Computed values

Crystal  Symmetry  System  Functional  Electron work function [eV]
SrMg2CO  P3m1  (11-20) surface, 7.5 Å film  DFT (PBEsol)  2.94